First-principles data

According to r2SCAN meta-GGA, Au<sub>8</sub>Cu<sub>6</sub>InGa (Cmmm) (remark: doubtful: the cell and its end members may not have kept one structure) has an energy of mixing from Au4Cu3In and Au4Cu3Ga in the I4/mmm structure of -1.861 meV/atom.